Formula; Symmetry; Case; Method; Remark; Result
Cl-passivated Ge(110); -; "reaction SiH4(g) + Cl* → SiH3* + HCl(g) (exchange with a surface group; the two bonds swap partners) at a surface Ge atom, lateral cell area of 1.36 nm²"; rev-vdW-DF2//r2SCAN+rVV10; "not checked against measurements; includes the strain of a crowded layer"; "adsorption energy before reaction, E(adsorbed) − E(separated) -0.27 eV; reaction energy from separated reactants to separated products -0.06 eV"
aqueous-phase reaction of GeH3-OH with water that breaks the Ge–O bond; -; +3 explicit H2O, pure H2O, associative; DLPNO-CCSD(T)/CBS//B3LYP-D4 plus ωB97M-V/SMD solvation; this method missed its lab check; "Δ‡G at 25 °C (greatest increase from the reactants or any preceding local minimum) 114.7 kJ mol⁻¹; log10 of the per-bond transition state theory rate in s⁻¹ at 25 °C in pure H2O -7.3"
initially bare GaN(10-10), after adsorbing 4.1 H per nm²; -; reaction H(g) → H(surface), 0.99 nm² cell; rev-vdW-DF2//r2SCAN+rVV10; not checked against measurements; mean energy change of the reaction on going from zero to this coverage -3.35 eV
bare AlN(10-10); -; Cl atom (bonded to 2 Al of the surface) of reacted TaCl5 (split into Cl4Ta (on Al and N) and Cl (on Al)), coverage 1.08 per nm²; r2SCAN+rVV10; other products may be lower; "min. Cl-Al bond length (to surface) 2.31 Å; maximum Cl–Al bond distance to the substrate 2.56 Å; height h above the top non-H atom of the adsorbate-free slab 1.9 Å"
methanol molecule adsorbed on the clean (110) surface of GaSb; -; adsorbed as the whole molecule, 0.63 per square nanometre; HSE06-D3//r2SCAN+rVV10; the same calculation in r2SCAN+rVV10 missed its lab check; energy of adsorption, negative when adsorption is favorable -0.89 eV
alpha-quartz silicon dioxide; -; lithium–aluminum complex (Li_{i}–Al_{Si}), charge 0, atom: Li with 4 O at 1.91 to 2.00 Å, 1 Al at 2.60 Å and 1 Si at 2.61 Å, part of the defect; PBEsol ΔSCF on r2SCAN geometries; such values missed their lab check, which had only other elements; Li 1s core-level binding energy shift relative to interstitial Li in charge state +1 -1.46 eV
ferroelectric orthorhombic hafnia; -; yttrium–yttrium complex (Y_{Hf}–Y_{Hf}), charge -1, spin 1/2, about C1 symmetry, nucleus: Y with 7 O at 2.19 to 2.33 Å, part of the defect, 3.86 Å from the atom with the most spin; HSE06 hybrid DFT; "this charge is never the stable one; the electron may be partly the host's own; the isotropic part lacks core polarization"; "⁸⁹Y Fermi contact coupling a_iso 0.47 MHz; anisotropic ⁸⁹Y hyperfine parameter b (A∥ = a + 2b) -0.04 MHz"
Zr-doped Zn2SnO4 (P4122), 6.25% Zr_Zn, 1.5×10²¹ cm⁻³; -; uncharged dopants in a regular array, each next to 6 oxygen atoms, r2SCAN lattice as before doping, point symmetry 2 at the dopant, SOC ignored; TASK on r2SCAN geometries; "the same calculation in HSE06 missed its lab check; another form is close in energy, and other methods may prefer it"; "calculated shift in band-gap energy when the undoped host is given as many electrons, balanced by a uniform positive background charge -0.104 eV; upward shift of the absorption onset energy (pristine host, same electron density, uniform neutralising background) 1.736 eV; optical effective mass of the undoped host with the same number of electrons added in a jellium background 0.607 m_e; unscreened Drude plasma energy with the dopants replaced by jellium at the same free-electron density 2.65 eV"
Nb_2 on F-terminated TiN(111), F filling every site of the next N layer; -; most stable isomer identified, with any surface reaction; DFT (PBEsol); "the same calculation in r2SCAN+rVV10 missed its lab check; it reacts with the surface, and a lower structure may well be missing; an idealized termination"; "per-atom dissociation energy of the supported cluster into isolated adatoms 1.45 eV; formation energy per atom relative to the bulk metal 3.00 eV"
amorphous In-Ga-Zn oxide (In:Ga:Zn = 3:1:1); -; "O atom (bonded to 2 In, 1 Ga and 1 Zn; 3.08 Å from the defect) at interstitial H (charge -1; as a hydroxyl; nearest metals In at 2.3 Å, Zn at 2.3 Å, Zn at 2.6 Å, In at 2.7 Å and In at 2.8 Å)"; r2SCAN meta-GGA; "such values missed their lab check; a learned potential made the glass; it may ionize in a larger cell; metals trap two of the electrons, and in HSE06 such forms are almost never as stable as charge +1"; "C_Q(¹⁷O) -2.42 MHz; quadrupolar asymmetry 0.80"
organosilicate glass (SiCOH) in porous form (methyl:Si = 2:3, cell formula Si27C18O45H54); -; reaction Si-O + H2S → Si-SH + H-O of one molecule with one Si-O bond, representative 1.62 Å Si–O bond in the empty glass, attacked Si with 3 O + 1 C, leaving O with 2 Si at 141° to the bond; r2SCAN+rVV10; the glass is a bond-switching model; "partial charge of the attacked silicon from Bader analysis 3.15 e; Bader charge on the leaving O atom -1.64 e"
a-InGaZnO (In:Ga:Zn = 3:2:1); -; "O atom (bonded to 3 In; 3.72 Å from the defect) at interstitial H (charge -1; as H on metal; nearest metals In at 1.8 Å, Ga at 2.5 Å, Zn at 2.7 Å, In at 3.0 Å and Ga at 3.1 Å)"; r2SCAN meta-GGA; "such values missed their lab check; a learned potential made the glass; usually not the lowest form at this charge"; "C_Q(¹⁷O) 3.17 MHz; quadrupolar asymmetry 0.80"
arsenic selenide; C2/m; potassium-on-arsenic substitution (K_{As}), Wyckoff letter i, multiplicity 4, bonded to 3 Se, mean bond length 2.47 Å; DD-RSH-CAM; "a further charge may be stable; this method missed its lab check"; "maximum stable charge state 0.00 e; lowest stable charge state q -2 e"
Ga interstitial defect in hydrogenated amorphous silicon nitride with excess Si (SiN:H, 13 at.% H); -; q = +1 e, Fermi level in mid-gap, arithmetic mean over the global-minimum sites of the cells; HSE06 on r2SCAN geometries; "not checked against measurements; the glass is a bond-switching model"; incorporation energy relative to an isolated Ga atom -1.31 eV
Nb adatom on free-standing monolayer 2H-WS2; -; -; dielectric-dependent range-separated hybrid r2SCAN; "the same atoms are lower as another defect; such values missed their lab check"; "(+/0) donor level above the valence band 1.46 eV; (+/0) donor level below the conduction band 1.47 eV; ε(+1/0) vs. vacuum -4.97 eV"
chlorine-passivated Si0.5Ge0.5(100)-2×1 surface (one Cl on each dimer atom); -; "C atom (in C2H5; bonded to 3 H and C) of reacted AlEt3 (split into C4H10AlCl (with Cl from the slab, with no bond to the surface) and C2H5 (on Si)), at a coverage of 0.82/nm²"; HSE06 ΔSCF on r2SCAN+rVV10 geometries; "not checked against measurements; one random arrangement of the alloy; other products may be lower"; carbon 1s core-electron binding energy shift (ΔCEBE) relative to the C site bonded to 3 H and one C in gaseous Al(C2H5)3 -0.60 eV
hexagonal lanthana; -; cobalt-on-lanthanum substitution (Co_{La}), charge +1, spin 5/2, about C3v symmetry, nucleus: O with 1 Co at 1.84 Å and 3 La at 2.40 Å, 1.84 Å from the atom with the most spin; HSE06 hybrid DFT; -; "smallest-magnitude principal value of the ¹⁷O hyperfine tensor -8.32 MHz; ¹⁷O principal hyperfine coupling constant (middle by magnitude) -8.32 MHz; ¹⁷O A-tensor eigenvalue of largest magnitude -24.1 MHz; core contribution to the ¹⁷O Fermi contact term 9.94 MHz"
adsorbed Ag 5-mer on O-modified Mo(110) (2×1 adlayer, θ = 1/2, threefold-coordinated sites); -; lowest-lying isomer found, unreacted with the support; r2SCAN+rVV10; "this method missed its lab check; a larger cell may hold a lower, longer shape"; "per-atom dissociation energy of the supported cluster into isolated adatoms 0.06 eV; energy to remove one atom from the cluster as an isolated adatom -0.03 eV; formation energy per atom relative to the bulk metal 0.73 eV; mean adsorption energy per atom relative to free atoms (positive = exothermic) 2.45 eV"
amorphous Ga-Zn-O with Ga:Zn = 1:5; -; "O atom (bonded to 3 Zn; to 4 Zn without the defect; 1.65 Å from the defect) at interstitial H (charge +1; as a hydroxyl; nearest metals Zn at 2.4 Å, Zn at 2.5 Å, Zn at 2.5 Å, Zn at 2.6 Å and Zn at 2.6 Å)"; r2SCAN meta-GGA; "such values missed their lab check; a learned potential made the glass"; "C_Q(¹⁷O) 3.68 MHz; quadrupolar asymmetry 0.82"
bixbyite indium(III) oxide; -; zinc–titanium complex (Zn_{In}–Ti_{In}), charge +1, spin 1/2, on the In site with 6 O at a mean 2.19 Å and the In site with 6 O at a mean 2.19 Å, about C1 symmetry, nucleus: Zn with 4 O at 1.98 to 2.13 Å, part of the defect, 2.68 Å from the atom with the most spin; DD-PBE0 on HSE06 geometries; "a lower, rearranged state exists; the isotropic part lacks core polarization"; "⁶⁷Zn isotropic hyperfine interaction A_iso -15.9 MHz; ⁶⁷Zn dipolar hyperfine coupling T (A∥ = a_iso + 2T) 1.09 MHz"
ZnTe (F-43m) with Cl on 1.56% of the Te sites (2.8×10²⁰ cm⁻³); -; periodic array of neutral dopants, at the undoped r2SCAN+rVV10 lattice; r2SCAN meta-GGA; the same calculation in HSE06 missed its lab check; relative change in optical effective mass due to spin-orbit coupling for the undoped host with rigid bands at the same electron density 1 %
amorphous In-Zn-O with In:Zn = 1:5; -; "O atom (bonded to 2 In and 1 Zn; 3.94 Å from the defect) at interstitial H (charge -1; as a hydroxyl; nearest metals Zn at 2.4 Å, Zn at 2.4 Å, In at 2.6 Å, Zn at 2.7 Å and In at 2.9 Å)"; LAK on r2SCAN geometries; "such values missed their lab check; a learned potential made the glass; it may ionize in a larger cell; metals trap two of the electrons, and in HSE06 such forms are almost never as stable as charge +1"; C_Q(¹⁷O) 4.41 MHz
HO2⁻ attack on the Ta-N bond of TaO(OH)2-NHTaO(OH)2 in water, with the O-O bond of HO2⁻ kept intact (cluster model of an oxidised Ta nitride surface); -; microsolvated by 3 extra waters, 1 mol/L etchant, metal binds the entering ligand first; PBE0-D3(BJ)/SMD//B3LYP-D4; "this method missed its lab check; includes the metal's uptake of water; the metal may hold too few waters; forms with a further bridge, which can be much lower, were left out"; "ΔG‡(TS1) vs. separated reactants (Ta–O formation, 25 °C) -121.7 kJ mol⁻¹; Gibbs free energy of the first intermediate (bond intact, new non-water ligand on the metal) relative to the separated reactants at 25 °C -140.1 kJ mol⁻¹; ΔG(separated reactants → TS2) at 25 °C (H transfer) -130.9 kJ mol⁻¹; relative Gibbs energy ΔG of INT2 (bond uncleaved, incoming non-water group bound to the metal, 25 °C, separated reactants as zero) -162.2 kJ mol⁻¹; G_rel of intermediate 3 (bond intact, new non-H2O ligand on metal, zero at separated reactants, 25 °C) -179.3 kJ mol⁻¹"
Al2SiO5 (amorphous); -; reaction Al-O + NH3 → Al-NH2 + H-O of one molecule with one Al-O bond, for one 1.7 Å Al–O bond chosen for its low-energy transition state, attacked Al coordinated by 4 O, leaving O by 2 Al, Al–O–Al angle 126°; r2SCAN+rVV10; "a learned potential made the glass; other bonds change too; the attacked bond doesn't fully break"; "transition-state ΔZPE with respect to the free molecule and the bare glass 0.00 eV; ZPE(products) − ZPE(free reactant molecule) − ZPE(empty glass) 0.13 eV"